Computed values

We ran mBEEF on the (100) surface of D022 WNi3 (3.5 Å slab) and found that its mean density of states in a window of roughly ±0.2 eV centred on EF is 1.232 states/eV per atom.